Computed values

Compound & Symmetry & Case & Functional & Remark & Result & measured \\
\hline
CoNi3SiGe3 & Pm & - & DFT-PBE & - & volume 13.3 Å³/atom & - \\
CdS & P6$_{3}$mc & on the lattice of CdSe & DFT-PBE & - & hole mass (harmonic mean over directions) 0.269 m_e & unstrained CdS (P63mc): hole mass = 0.8 m_e (300 K) \\
anatase HfO$_{2}$ & - & - & revPBE & doubtful: it includes the strain energy of another functional's geometry & formation energy -3.31 eV/atom & HfO2 (monoclinic, P21/c): formation enthalpy = -1144.7 kJ/mol (298 K) \\
Cd$_{7}$S$_{5}$Se$_{2}$ & R3m & -1% uniaxial strain along [1-100] & DFT-PBEsol & - & hole mass (harmonic mean over directions) 0.276 m_e; energy relative to the unstrained cell 0.458 meV/atom; uniaxial stress, positive in tension -0.474 GPa & - \\